First-principles data

SrRhGa (space group #129); optB88-vdW (remark: doubtful: it includes the strain energy of another functional's geometry); formation energy from the elements: -0.69 eV/atom